DFT results

* silicon carbide [F-43m], F interstitial at the Si-core Lomer dislocation, Burgers vector 1/2⟨110⟩, line along ⟨110⟩, glide plane (001), core structure: 5/7 ring, one defect per 12.3 Å of line: r2SCAN (remark: this method missed its lab check in Si; the crystal between the cell's cores is strongly sheared) Eb to the dislocation (Eb > 0 attractive), EF − E_VBM = 0.34 eV 4.95 eV, Eb to the dislocation (Eb > 0 attractive), EF − E_VBM = 1.66 eV 3.32 eV